orthorhombic zinc germanium phosphide (ZnGeP2) in Pmc21 was studied in r²SCAN, where its mean effective mass m* of the heavier charge carrier equals 0.38 m_0.
trigonal Si3P2 in P3m1 was studied in r²SCAN, where its mean effective mass m* of the heavier charge carrier equals 0.47 m_0.